4H-SiC (P63mc), B on C's site next to Ga on Si's site, 4H polytype, charge -1, spin 1/2, on the hexagonal site of Si and the quasi-cubic site of C, about Cs symmetry, nucleus: C with 3 Si at 1.85 Å and 1 Ga at 1.98 Å, 3.31 Å from the atom with the most spin
functional: PBEsol on HSE06 geometries
isotropic ¹³C hyperfine coupling a: 4.39 MHz
axial ¹³C hyperfine coupling b (A∥ = a + 2b): 3.79 MHz
net spin on the atom (in its Voronoi cell): 0.036 electrons

cubic diamond (carbon), Al(C)–Al(C) complex, charge +1, spin 1/2, about Cs symmetry, nucleus: C with 4 C at 1.53 to 1.56 Å, 2.4 Å from the atom with the most spin
functional: r2SCAN on HSE06 geometries
remark: in a test radical the isotropic part was over 25% off the all-electron value
isotropic ¹³C hyperfine coupling a: 16.2 MHz
axial ¹³C hyperfine coupling b (A∥ = a + 2b): 4.42 MHz

BN (boron nitride) (F4̄3m), C(B)–V(N) complex, charge +1, spin 1/2, about C3v symmetry, nucleus: C with 3 N at 1.47 Å, part of the defect and with the most spin
functional: DD-PBE0 on HSE06 geometries
isotropic ¹³C hyperfine coupling a: 394 MHz
axial ¹³C hyperfine coupling b (A∥ = a + 2b): 62.8 MHz
net spin on the atom (in its Voronoi cell): 0.557 electrons

HfO2 (Pca21), C on O's site next to Zr on Hf's site, charge -1, spin 1/2, on the O site with 4 Hf at a mean 2.18 Å, about C1 symmetry, nucleus: C with 3 Hf at 2.13 to 2.22 Å and 1 Zr at 2.19 Å, part of the defect and with the most spin
functional: DD-PBE0 on HSE06 geometries
remark: this charge is never the stable one; the electron may be partly the host's own
isotropic ¹³C hyperfine coupling a: 28.0 MHz
axial ¹³C hyperfine coupling b (A∥ = a + 2b): 58.2 MHz
net spin on the atom (in its Voronoi cell): 0.663 electrons

monoclinic zirconium dioxide, C(O)–Ge(Zr) complex, charge -1, spin 1/2, on the O site with 4 Zr at a mean 2.21 Å, about C1 symmetry, nucleus: C with 1 Ge at 1.91 Å and 3 Zr at 2.32 to 2.50 Å, part of the defect and with the most spin
functional: DD-PBE0 on HSE06 geometries
remark: this charge is never the stable one
isotropic ¹³C hyperfine coupling a: 44.7 MHz
axial ¹³C hyperfine coupling b (A∥ = a + 2b): 61.2 MHz
net spin on the atom (in its Voronoi cell): 0.726 electrons

InP (indium(III) phosphide), C(P)–V(P) complex, charge +1, spin 1/2, about Cs symmetry, nucleus: C with 4 In at 2.17 to 2.26 Å, part of the defect, 6.62 Å from the atom with the most spin
functional: r2SCAN on HSE06 geometries
remark: this charge is never the stable one; in a test radical the isotropic part was over 25% off the all-electron value
isotropic ¹³C hyperfine coupling a: 1.22 MHz
axial ¹³C hyperfine coupling b (A∥ = a + 2b): 0.79 MHz